* free-standing (101) slab of polar orthorhombic (Pca21) HfO2 with 16 cation layers, polar axis along c, clean surfaces, labeled by the as-cut polarization: one-shot HSE06 on r2SCAN+rVV10 orbitals and geometries (remark: not checked against measurements; the film left that phase as it relaxed, and what it became depends on the search; the phase may yet survive in DFT; a lower form may have been missed; the k-mesh can miss a band edge) ionization potential E_vac − E_VBM at the positively polarized surface 6.23 eV, ionization energy of the negative polar surface 6.55 eV, P+ surface electron affinity 1.85 eV, electron affinity of the negative polar surface 2.17 eV, calculated energy gap (counting any surface states) 4.38 eV
* amorphous form of InGaZnO4, In atom (with a share of the trapped electrons; neighbours O at 2.10, 2.12 and 2.15 Å; nearest metal Ga at 3.12 Å; 1.69 Å from the defect) at an O vacancy (charge 0; the missing O was bonded to 3 In and 1 Ga; nearest metals In at 1.7 Å, In at 2.2 Å, Ga at 2.2 Å, In at 2.3 Å and Ga at 3.5 Å): HSE06 ΔSCF on r2SCAN geometries (remark: not checked against measurements; a learned potential made the glass; it may ionize in a larger cell) In 3d chemical shift in binding energy, referenced to the average of all In sites in the defect-free film -0.96 eV
* gaseous P(NH2), name: amidophosphorus: PBE0-D3(BJ)//ωB97X-D3(BJ) (remark: not checked against measurements; a ground state's spin is unsure) first vertical ionization energy 7.83 eV, first adiabatic ionization energy 7.57 eV, vertical electron affinity EA_v 0.47 eV, adiabatic electron affinity (AEA) 0.51 eV
* gaseous CrOCl(NH2), name: amidochlorooxochromium: ωB97M-V//ωB97X-D3(BJ) (remark: not checked against measurements) adiabatic electron affinity (AEA) 2.21 eV
* NH3* + O* → NH2* + OH* over Ru(0001) at an O precoverage of 7.9 per nm², surface cell area 1.02 nm²: harmonic transition-state theory on r2SCAN+rVV10//rev-vdW-DF2 (remark: the same calculation in rev-vdW-DF2 missed its lab check on clean surfaces' barriers; a lower minimum lies just before the saddle; no saddle was found on the path) log10 of the forward rate constant in site⁻¹ s⁻¹ at 200 °C and unit coverages 2.4, log10 of the forward rate constant in site⁻¹ s⁻¹ at 300 °C and unit coverages 4.6, log10 of the forward rate constant in site⁻¹ s⁻¹ at 400 °C and unit coverages 6.2
* SiH3SiHSiH3 adsorbed on Ni/Si-terminated NiSi(111) precovered with 1.9 (Cp) per nm², 1.54 nm² cell: r2SCAN+rVV10//rev-vdW-DF2 (remark: the same calculation in rev-vdW-DF2 missed its lab check on clean surfaces; the clean surface's cell may differ in width) ΔE_ads relative to the clean surface (positive = weaker adsorption) -0.03 eV
* Pb/Ta co-substituted anatase TiO2 with 1 Pb and 2 Ta on the Ti sublattice per 8 f.u., lowest-energy configuration found, relaxed to zero stress, space group P2, parent anatase axes with a ≤ b, single domain at 0 K and constant strain: PBEsol (remark: the same calculation in r2SCAN+rVV10 missed its lab check; functionals disagree on how polar it is) large-signal εr (E ∥ b, ±1 MV/cm) 43.0, P_ind along b (E = 1 MV/cm, stiffer sense) 3.47 μC/cm², stored energy density U under an electric field of 1 MV/cm in the less polarizable sense along b 1.70 J/cm³, b-axis polarization induced by a 1 MV/cm field of the softer polarity 3.96 μC/cm², energy-storage density W at E = 1 MV/cm (E ∥ b, softer polarity) 2.01 J/cm³
* wurtzite AlN doped with Sc (50% of all cation sites), with the dopants restricted to alternating c-planes, variable-cell relaxation to zero stress, Al24Sc24N48 supercell, single-domain state: PBEsol (remark: functionals disagree widely) piezoelectric coefficient e33 2.21 C/m2
* amorphous SiO2 with 4.1 OH groups/nm², C atom (in C4H12N, which has no bond to the surface; bonded to 3 H and C; 2.0 Å below the adsorbate-free surface's top heavy atom) of reacted HNEt2 (turned into C4H12N (with H from the slab, with no bond to the surface)), coverage 0.69 × 10¹⁴ cm⁻²: PBEsol ΔSCF on r2SCAN+rVV10 geometries (remark: not checked against measurements; one small patch, and a learned potential made the glass; the surface is metastable, as it has a lower form; other products may be lower) core-level C 1s binding-energy shift (relative to C bonded to 3 H and C in gaseous HNEt2) -0.25 eV
* amorphous In-Ga oxide (In:Ga = 1:5), O atom (neighbours Ga at 1.85 Å (which has 2 O), Ga at 1.88 Å (5 O), Ga at 1.93 Å (5 O); 3.0 Å from the defect) at an O vacancy holding one H (charge 0; as H on metal; the missing O was bonded to 3 Ga; nearest metals Ga at 1.8 Å, Ga at 2.1 Å, Ga at 2.3 Å, Ga at 3.2 Å and Ga at 3.3 Å): LAK on r2SCAN geometries (remark: not checked against measurements; a learned potential made the glass; it may ionize in a larger cell; this form is never the stable one in HSE06) one-third of the trace of the ¹⁷O hyperfine tensor -75.0 MHz, smallest-magnitude ¹⁷O A-tensor principal component -64.1 MHz, intermediate-magnitude principal value of the ¹⁷O hyperfine tensor -64.4 MHz, largest-magnitude principal component of the oxygen-17 hyperfine interaction -96.6 MHz
* α-AlF3, Ti interstitial (Ti_i): r2SCAN with HSE06 band edges (remark: a lower state may be missing; less sure for a partly filled d or f shell; an unsure finite-size correction; the host's gap may be too narrow) (3+/2+) triple donor level above the valence band 3.57 eV, (3+/2+) triple donor level below the conduction band 6.94 eV, (2+/+) double donor level above the valence band 7.76 eV, (2+/+) double donor level below the conduction band 2.76 eV
* clean 2×1-reconstructed Si(001) surface with one Ge impurity just beneath the reaction site, reaction SiH4(g) → SiH3* + H* (dissociative adsorption) at the two atoms of one dimer (bare Si and bare Si), 2.36 nm² surface cell: transition-state theory on rev-vdW-DF2//r2SCAN+rVV10 (remark: r2SCAN+rVV10 missed its lab check on barriers) log10 r (r in s⁻¹ per free site), from the gas phase at 1 Torr and 400 °C 2.8, log10 r (r in s⁻¹ per free site), from the gas phase at 1 Torr and 600 °C 2.9, log10 r (r in s⁻¹ per free site), from the gas phase at 1 Torr and 800 °C 3.0, log10 r (r in s⁻¹ per free site), from the gas phase at 1 Torr and 1000 °C 3.1, log10[k(400 °C)/s⁻¹], starting from the adsorbed state 9.8, log10[k(600 °C)/s⁻¹], starting from the adsorbed state 10.3
* dissociative attachment process e + GeCl3(NH2) → Cl⁻ + GeCl2(NH2) in the gas phase: r2SCAN-D4//ωB97X-D3(BJ) (remark: not checked against measurements) thermochemical reaction threshold ΔE(0 K) 0.17 eV
* amorphous Ta2O5 with 4.7 OH/nm², reaction C5H13O2Si* + H2O → C5H14O3Si + H* at a full inhibitor layer of trimethoxy(propyl)silane (bound by Si(nPr)(OMe)3 + H* → SiC5H13O2* + CH4O; 1.6 per nm²), 1.27 nm² periodic slab, gas held at 10 Pa: transition-state theory on r2SCAN+rVV10 (remark: this method missed its lab check on layers' densities and losses; one patch of a glass that a learned potential made; other bonds change too; the slab has a lower form; with estimated vibrations) log10(ν / s⁻¹) of the reaction out of the adsorbed state at 250 °C 11.8, log10 of the forward rate constant from the adsorbed state (s⁻¹) at 250 °C -10.5
* atomic S adsorbed on bare Si(100), with buckled dimers (p(2×2)), coverage 0.85 per nm²: r2SCAN+rVV10 (remark: this method missed its lab check) adsorption energy E_ads (negative = exothermic) -4.98 eV
* W impurity in a Σ7 [-111](321) symmetric tilt boundary of BCC Mo, 1.08 solutes per nm² of boundary: RPBE (remark: the same calculation in r2SCAN missed its lab check; the solute's site lies off the boundary plane) segregation energy at the most stable site, relative to the most stable site in bulk Mo (negative = bound) 0.02 eV